## AlSrLiF$_{6}$ (P312)
GGA-PBEsol results
D$_{calc}$: 3.422 g cm⁻³
nearest-neighbor distance averaged over all atoms: 1.908 Å
a-axis lattice constant: 5.075 Å
unit-cell edge length c: 5.125 Å
Sr-site bond length averaged over the 6 nearest neighbours: 2.422 Å
experiment: AlSrLiF6 (trigonal, P-31c): density = 3.45 g/cm³ (300 K)